Calculated properties

first transition state for oxidising the Si-Ge bond of the cluster Si(GeH$_{3}$)(OH)$_{2}$-GeH$_{3}$ (modelling SiGe) with H$_{2}$O$_{2}$ in water, 1 further explicit water, etchant at 1 mol/L, multistep oxidation; at this point: Si-O forms and 2 H transfers by B3LYP-D4/C-PCM => Si(central)–Ge(leaving) bond length 2.485 Å, magnitude of the imaginary vibrational frequency 230 1/cm, bond-forming Si–O distance 1.831 Å, ∠(forming bond, bond to LG) 174 deg
the second transition state in the aqueous cleavage of the Si-Ge bond of Si(OH)F2-GeH3 (a cluster model of SiGe) by HF2⁻, 3 further explicit waters, etchant at 1 mol/L, associative path; at this point: Si-F forms and 4 H transfers by B3LYP-D4/C-PCM => Si(central)–Ge(leaving) bond length 2.440 Å, magnitude of the imaginary vibrational frequency 201 1/cm, bond-forming Si–F distance 2.189 Å, ∠(forming bond, bond to LG) 87 deg
third transition state for cleavage of the Si–Ge bond in the SiGe cluster model Si(GeH$_{3}$)(OH)$_{2}$-GeH$_{3}$ by OH⁻ in aqueous solution, 6 further explicit waters, etchant at 1 mol/L, associative path; at this point: H transfer by B3LYP-D4/C-PCM => Si(central)–Ge(leaving) bond length 4.156 Å, magnitude of the imaginary vibrational frequency 1358 1/cm
the first intermediate in the aqueous cleavage of the Si-Ge bond of Si(GeH3)(OH)2-GeH3 (a cluster model of SiGe) by HF2⁻, 6 further explicit waters, etchant at 1 mol/L, associative path; at this point: adduct by B3LYP-D4/C-PCM => Si(central)–Ge(leaving) bond length 2.420 Å, new Si–F bond length 1.808 Å, angle of the new bond relative to the bond to the leaving group 85 deg
second transition state in the aqueous oxidation of the Si-Ge bond of Si(OH)3-GeH3 (a cluster model of SiGe) by H2O2 with HCl, 3 further explicit waters, etchant at 1 mol/L, its parts already together, multistep oxidation; at this point: Ge-O forms, Si-Ge breaks, O-O breaks and H transfer by B3LYP-D4/C-PCM => Si(central)–Ge(leaving) bond length 2.510 Å, magnitude of the imaginary vibrational frequency 473 1/cm
intermediate in aqueous H$_{2}$O$_{2}$ oxidation of the Si-Ge bond in the SiH$_{2}$(GeH$_{3}$)-GeH$_{3}$ SiGe cluster model, 6 further explicit waters, etchant at 1 mol/L, multistep oxidation; at this point: adduct by B3LYP-D4/C-PCM => Si(central)–Ge(leaving) bond length 2.409 Å, new Si–O bond length 1.940 Å, angle of the new bond relative to the bond to the leaving group 85 deg